Computed values

Formula & Space group & Method & Result \\
\hline
Sn5P12S5 & Pm & r2SCAN+rVV10 & calculated band gap 0.55 eV \\
Na2Mg3F8 & C2/m & r2SCAN+rVV10 & formation enthalpy -3.57 eV atom⁻¹ \\